Crystal; System; Method; Mean Z*⊥(N), perpendicular to c [e]; Z*33(N), mean, with axis 3 along c [e]
strontium- and germanium-codoped wurtzite GaN, with 4.17% and 4.17% of cation sites occupied, respectively; relaxed lattice parameters and positions (zero stress), one Ga44Sr2Ge2N48 SQS, no configurational averaging; r2SCAN+rVV10; -2.66; -2.78